Computed values

When orthorhombic YZrPd$_2$ (space group Amm2, orthorhombic) is calculated with DFT-r2SCAN, the formation energy is -0.78 eV per atom.